DFT-PBEsol predicts that Fe6AlSi [P-6m2] has an electronic DOS in a window of about ±0.2 eV centered on the Fermi energy of 0.940 states/eV per atom, a spin polarisation of the electronic states near the Fermi level of -5.86 %, a largest local spin magnetic moment μ_spin of 2.012 Bohr magnetons, a spin-orbit-induced magnetic anisotropy energy (positive for an easy axis) of 0.011 meV atom⁻¹, a Ku of 0.160 MJ/m³ and an orbital part of the moment on the most strongly magnetic element of 0.051 Bohr magnetons. SevenNet-l3i5 (machine-learned potential) predicts that Pt7 Rh2 [Fmmm, no. 69] has an atomic volume of 15.4 Å³/atom.